Computed values

We ran r2SCAN on Ga at infinite dilution in LuGe in P$\bar{6}$2m, hexagonal and found that its heat of solution of Ga is 0.67 eV, its heat of solution of Ga at saturation is 0.90 eV, its change of volume by one atom of Ga is 2.5 Å³ and its excess of the heat at saturation over that from the element is 0.23 eV.
When Ga at infinite dilution in HfGe in Fm$\bar{3}$m, cubic is calculated with r2SCAN, the heat of solution of Ga is 0.77 eV, the heat of solution of Ga at saturation is 1.07 eV, the change of volume by one atom of Ga is -0.5 Å³ and the excess of the heat at saturation over that from the element is 0.29 eV.